Computed values

| Crystal | System | Method | Remark | Defect level (0/-1) above EV of a-Si3N4 [eV] | Defect level (-1/-2) above EV of a-Si3N4 [eV] |
|---|---|---|---|---|---|
| near-interface B_Si defect on a Si DB site (three N neighbors) in the SiO2/Si3N4 stack | 6.8 Å deep in a-Si3N4, measured from interface 1 | DFT-HSE06 | one site in one model; a metastable level; this method missed its lab check | 3.44 | 2.61 |